Simulation summary

When the recoil ejection of IrO from the surface of Ir(111), with a quarter layer of O in fcc hollows (2×2) (kick along the outward normal to the group IrO as a whole with ligands that it shared with its neighbours, which has 9 Ir-Ir and 2 O-Ir bonds to the surface and whose Ir lies 1.22 Å below the highest atom, 1.02 nm² cell at 0 K) is calculated with r2SCAN molecular dynamics (remark: this method missed its lab check on differences between elements' cohesive energies; the threshold for a recoil of one of its atoms alone could be quite different), the threshold recoil energy is 9.65 eV and the ratio of the threshold recoil energy to the frozen-atom removal energy is 0.96.